Calculated properties

r²SCAN predicts that CdTe (space group F-43m) (in compression along [111], other stresses relaxed) has an interatomic distance of the most elongated Cd-Te neighbor pair at 22% strain in compression of 2.856 Å and an interatomic distance of the most elongated Cd-Te neighbor pair at 24% strain in compression of 2.867 Å.